DFT results

formula; symmetry; case; theory; remark; result; lab value
TaNbN2; P4/mmm; -; GGA-PBEsol; -; "electronic density of states near the Fermi level (within about 0.2 eV) 0.412 states/eV per atom; average Fermi velocity 8.478 10⁵ m/s"; -
Sb2Se3Y4; P-43m; -; LAK; doubtful: the gap is so narrow that the bands may be inverted; effective mass of electrons 0.14 m_e; -
CoIrNi2Si4; Pm; -; r²SCAN; doubtful: it includes the strain energy of another functional's geometry; formation energy from the elements -0.53 eV per atom; -
Ca3Cl2Cu2O4; I4/mmm; +0.5% (001) biaxial strain; GGA-PBE; -; "unit-cell edge length a 3.899 Å; length of lattice vector c 21.75 Å; ρ 3.840 g/cm³; nearest-neighbor distance averaged over all atoms 2.261 Å; shortest O–X distance (X in the first shell) 1.951 Å; d_max from O to its first coordination shell 1.951 Å"; unstrained Ca3Cl2Cu2O4 (I4/mmm): a = 3.861 Å (powder)
MoSeTe; -; 2D slab, uniaxial strain of +1.5% in the sheet plane, transverse to the shortest primitive vector; GGA-PBEsol; -; lowest zone-center optical phonon frequency (negative if imaginary) 135.2 cm^-1; -
FeGeNi3Zn3; P4mm; -; MACE-MPA-0 (machine-learned potential); -; formation energy from the elements -0.10 eV per atom; -
Ga2SeS; P-6m2; -2.4% uniaxial strain along [1-100], other dimensions held; vdW-DF2; -; calculated band gap Eg 1.19 eV; -
ordered Cu2Ge0.5Si0.5Sb2; Amm2; -; GGA-PBEsol; -; atomic volume 19.7 Å^3/atom; -
CN2Nb2Ta; I4mm; -; SevenNet-l3i5 (machine-learned potential); -; atomic volume 11.2 Å^3/atom; -
Mn2STe; P3m1; -; GGA-PBE; doubtful; electronic density of states near the Fermi level (within about 0.2 eV) 0.138 states/eV per atom; -
RhCo2Ni; Pmm2; -; DFT-LDA; doubtful: it includes the strain energy of another functional's geometry; formation energy from the elements 0.09 eV per atom; -
Hf3N5V2; Immm; -; DFT-LDA; doubtful; magnetization M 0.00 μB per atom; -
half-Heusler NiSnTi; -; +0.75% (001) biaxial strain; GGA-PBE; -; "E_strain 1.314 meV atom⁻¹; mean in-plane normal stress in the tension-positive convention 1.765 GPa"; -
TiPdGe; P-62m; -; AM05; -; electronic density of states near the Fermi level (within about 0.2 eV) 0.483 states/eV per atom; -
CeCu2LaSn2; P-3m1; +3% (11-20) biaxial strain; GGA-PBE; -; "electronic density of states near the Fermi level (within about 0.2 eV) 1.651 states/eV per atom; spin polarization near the Fermi level 81.43 %; largest local magnetic moment (spin contribution) 0.707 μB; E_strain 15.41 meV atom⁻¹; mean in-plane normal stress in the tension-positive convention 3.170 GPa"; -
H2HfO6Sb2; P-3m1; under 1.5 GPa pressure; r2SCAN+rVV10; -; calculated band gap Eg 3.51 eV; -
ITl; -; 2D slab, +2% in-plane biaxial strain; DFT-LDA; -; VBM depth below vacuum 5.42 eV; -
spinel CdSe4Y2; -; -; GGA-PBEsol; -; effective mass of electrons 0.14 m_e; -
IrRu3; Imm2; +1.6% (100) biaxial strain; DFT-LDA; -; "electronic density of states near the Fermi level (within about 0.2 eV) 0.824 states/eV per atom; average Fermi velocity 5.853 10⁵ m/s"; -
LaO3Y; P3m1; -; HSE06@PBE; -; calculated band gap Eg 5.86 eV; -
LaLuO7Si2; C2; [100]–[010] shear strain: +4.5%; PBE0@PBE; -; calculated smallest valence-to-conduction band gap at the same k-point 7.527 eV; -
PbSe2Zn; P-6m2; -; LAK; -; calculated smallest valence-to-conduction band gap at the same k-point 0.522 eV; -
HgCdSe2; P3m1; +3% shear strain between [1-100] and [0001]; GGA-PBEsol; without LO-TO splitting; highest Γ-point phonon frequency 181 cm^-1; -
ordered Ge0.4Si0.6; C2/m; -; PET-OMat-S (machine-learned potential); -; atomic volume 21.6 Å^3/atom; -